Simulation summary

compound; symmetry; system; theory; remark; result
bixbyite In₂O₃; Ia3̄, no. 206; interstitial N (Nᵢ), charge +2, spin 1/2, about C1 symmetry; DD-PBE0 on HSE06 geometries; -; "total indium spin population 0.02 electrons; total nitrogen spin population 0.64 electrons; total oxygen spin population 0.34 electrons"
a-InZnO (In:Zn = 5:1); -; "O atom (bonded to 2 In and 1 Zn; 1.56 Å from the defect) at interstitial H (charge -1; as a hydroxyl; nearest metals Zn at 2.3 Å, Zn at 2.6 Å, In at 2.7 Å, In at 2.7 Å and In at 3.0 Å)"; r2SCAN; "not checked against measurements; a learned potential made the glass; it may ionize in a larger cell; metals trap two of the electrons, and in HSE06 such forms are almost never as stable as charge +1; includes a lasting rearrangement of the glass; without the cell's charged background, about 0.2 eV higher per unit of positive charge; with the core hole its sign may differ"; "initial-state O 1s core-level binding energy shift relative to the O average in the defect-free film -0.20 eV; initial-state O 1s core-level binding energy shift relative to the same atom in the defect-free structure 0.22 eV"
SiH3(NMe2) adsorbed on bare monoclinic WO3(001); -; coverage 0.92 per nm², intact; r²SCAN+rVV10; "not checked against measurements; at best metastable, as a reacted form is lower in r2SCAN+rVV10"; adsorption energy, negative when adsorption is favourable -0.92 eV
bare Rh(111); -; ordered monolayer of the amine C12H27N (R-NH2 → RNH2*, R = dodecyl), 4.6 molecules per nm², 2 per cell; BEEF-vdW on rev-vdW-DF2 geometries; "this kind of calculation missed its lab check; such changes were mostly too negative"; WF shift vs. uncoated substrate -3.05 eV
TiSi; Pnma; antisite disorder, long-range order parameter 0.90, where 1 is ordered and 0 random, begun with parallel moments; r²SCAN on PBEsol geometries; "this functional tends to overestimate metals' moments; relaxed without spin"; "density of states at the Fermi level 0.43 states/(eV atom); total energy per atom referenced to the perfect lattice 0.152 eV per atom"
Mo((CH3)3CN)2(N(CH3)2)2 adsorbed on Si-terminated Mo3Si(110); -; -; rev-vdW-DF2; -; "change in zero-point vibrational energy (ZPVE) upon adsorption 0.07 eV; adsorbate net charge from Bader charge analysis -1.66 e"
bare Al(111) surface; -; C atom (bonded to O and 2 C) of intact adsorbed hexafluoroacetylacetone (enol), coverage 0.91 per nm²; r²SCAN+rVV10; -; "r(C-O) 1.32 Å; shortest C-C bond distance 1.34 Å; maximum C–C bond length 1.51 Å; perpendicular height above the outermost heavy atom of the adsorbate-free substrate 3.0 Å"
zircon-type ZrSiO₄; -; B replacing Zr (B_Zr), in the growth that favours it most, with chemical potentials relative to the elements of -4.7 eV for B and -9.29 eV for Zr; r²SCAN with HSE06 band edges + a polaron self-interaction correction; not checked against measurements; defect formation energy ΔH_D,q (q = 0, E_F = E_V) 5.30 eV
a-In–Ga–Zn–O with cation ratio In:Ga:Zn = 1:3:6; -; "Zn atom (bonded to 4 O; 3.81 Å from the defect) at interstitial H (charge -1; as H on metal; nearest metals Zn at 1.7 Å, Zn at 1.7 Å, Ga at 2.9 Å, Zn at 3.1 Å and Ga at 3.4 Å)"; r2SCAN; "not checked against measurements; a learned potential made the glass; usually not the lowest form at this charge; without the cell's charged background, about 0.2 eV higher per unit of positive charge; with the core hole its sign may differ"; "initial-state Zn 1s core-level binding energy shift relative to the Zn average in the defect-free film -0.12 eV; initial-state Zn 1s core-level binding energy shift relative to the same atom in the defect-free structure -0.09 eV"
the reaction HCOOH* → HCO* + OH* on Ru(10-15) precovered with 1.2 chd per nm²; -; 1.69 nm² cell, chd: 1,3-cyclohexadiene; harmonic transition-state theory on rev-vdW-DF2; "this method missed its lab check on clean surfaces' barriers; any barrier to entering the layer is left out"; common logarithm of the reaction probability per surface collision from the gas phase at 300 °C, layer blocking not included 0.0
polar o-ZrO₂ co-doped on the cation sublattice with Sc (12.5%) and Mo (6.25%); -; stress-free, one quasi-random Zr26Sc4Mo2O64 cell; r²SCAN+rVV10; -; "cell volume divided by the number of cation sites 33.70 Å^3; mean polar off-site displacement of the anion sublattice from fluorite 0.264 Å"
an O vacancy holding one H in amorphous In-Ga-Sn oxide (In:Ga:Sn = 4:1:1); -; mean over sites; HSE06; "a learned potential made the glass; not checked against measurements; the RPA puts such levels lower in energy; some of its traps are shallow in r2SCAN, and may ionise in a larger cell; leaves out sites that trap nothing; at some sites another trap is over 1 eV lower"; "(+1/−1) transition level below the conduction band -0.92 eV; CTL (+1/-1) depth from the CBM, including any downhill hop at each charge -1.14 eV"
HI* → H* + I* on CH₂CHCHCH₂-precovered Mo(110) (1.8 CH₂CHCHCH₂/nm²); -; 1.12 nm² cell; optB88-vdW//rev-vdW-DF2; "not checked against measurements; the layer has a lower arrangement that the search missed"; reaction energy E_rxn, non-interacting separate adsorbates -2.61 eV
a-GaZnO (Ga:Zn = 2:1); -; "O atom (bonded to 2 Ga and 1 Zn; 3.83 Å from the defect) at interstitial H (charge +1; as a hydroxyl; nearest metals Ga at 2.4 Å, Zn at 2.5 Å, Ga at 2.5 Å, Ga at 2.6 Å and Zn at 3.3 Å)"; r2SCAN; "such values missed their lab check; a learned potential made the glass"; "¹⁷O QCC (C_Q) 5.22 MHz; asymmetry parameter of the nuclear quadrupole interaction 0.77"
amorphous HfO2 on amorphous InGaZnO4; -; "Ga atom (bonded to 4 O at 1.82 to 1.88 Å; 2.7 Å from the defect's centre; 5.8 Å into the amorphous InGaZnO4 from the other interface) at an O vacancy (charge +2; 6.5 Å into the amorphous InGaZnO4 from the interface) in a stack"; r²SCAN ΔSCF on HSE06 geometries; "atoms' shifts narrowly missed their lab check; one small model of the interface"; Ga 2p binding energy shift with respect to the same atom without the defect 0.46 eV
CuAl₂; I4/mcm, no. 140; gallium atoms randomly occupying aluminum lattice sites, 24.8 per 100 lattice sites, or 37% of the Al sites, atoms at rest, averaged over directions; PBEsol + Kubo-Greenwood; may be somewhat high, as the method gives the perfect crystal a resistivity too; "residual resistivity ρ_0 4.0 μΩ·cm; ρ_res/c (c = defect concentration) 0.16 μΩ cm per % of sites"
bare GaN(10-10); -; "band of the antisymmetric Ga-N stretch of N bonded to three Ga and Hf (the 2nd highest in wavenumber of 3 such; 2 modes per cell) at the reacting site after the step Hf(NMe2)4 → Hf(NMe2)3* + NMe2*, 1.0 nm² cell"; PBEsol; the product may have lower forms; avg. bond length (stretching bonds) 1.984 Å
MgCp2 adsorbed on W(110), with half a layer of O in threefold hollows (2×1); -; coverage 0.88 per nm², intact; vdW-DF2; partly dissociated, with a bond stretched by over 18%; closest bonding distance of adsorbate Mg to surface O 2.13 Å
single NbOI₂-type layer of NbOClBr placed with Cl at the top and Br at the bottom; -; relaxed from a polar start; PBEsol; not checked against measurements; "absolute VBM position (referenced to the vacuum above) -6.015 eV; CBM energy referenced to the top-surface vacuum level -5.226 eV"
the gas-phase ligand exchange SnH3Cl + SiH4 → SnH4 + SiH3Cl; -; -; transition-state theory with Eckart tunneling on ωB97M-V//ωB97X-D3(BJ); not checked against measurements; "log10 of the ratio of reaction rate to collision rate at 100 °C in the high-pressure limit -25.0; log10 of the ratio of reaction rate to collision rate at 200 °C in the high-pressure limit -20.4; log10 of the ratio of reaction rate to collision rate at 300 °C in the high-pressure limit -17.3; log10 of the ratio of reaction rate to collision rate at 400 °C in the high-pressure limit -15.1"
AlN; -; Si–Ti defect pair (Si_Al–Ti_Al), charge 0, spin 1, about C1 symmetry, nucleus: Si with 4 N at 1.72 to 1.79 Å, part of the defect, 3.17 Å from the atom with the most spin; PBEsol on HSE06 geometries; -; Voronoi spin population of the atom 0.021 electrons
gaseous WSF4; -; name: tetrafluorosulfidotungsten; binary-encounter-Bethe (BEB) theory on G0W0 levels//ωB97X-D3(BJ); not checked against measurements; "Maxwellian electron-impact ionization rate coefficient at T_e = 2 eV 9.6e-17 m³/s; Maxwellian electron-impact ionization rate coefficient at T_e = 3 eV 1.1e-15 m³/s; Maxwellian electron-impact ionization rate coefficient at T_e = 5 eV 9.6e-15 m³/s; Maxwellian electron-impact ionization rate coefficient at T_e = 10 eV 6.2e-14 m³/s"
interstitial P in amorphous TiSi; -; relaxed from the largest voids, mean over sites; RPBE on r²SCAN geometries; "not checked against measurements; a learned potential made the glass"; dissolution energy relative to bulk P -0.29 eV
a free-standing (0001) film of 6 cation layers cut from hexagonal (P-3m1) La2O3; -; indexed on a 3.9 × 3.9 × 6.1 Å cell, 2×2 cell, bare, doped with 1 Lu for La per 53 Å² cell, dopants in the outermost cation layer; PBEsol on r²SCAN+rVV10 geometries; not checked against measurements; "solution energy (taking up bixbyite Lu2O3 and giving off hexagonal La2O3) 1.071 eV per Lu; change in vacuum-level offset upon doping (face nearer the dopants minus far face) -0.18 eV"